Calculated properties

PET-OMAD-S (machine-learned potential) gives GaScN2 (space group P2/m, #10) (+2.4% equibiaxial strain in (100)) (remark: without LO-TO splitting) a top zone-centre optical mode of 688 1/cm.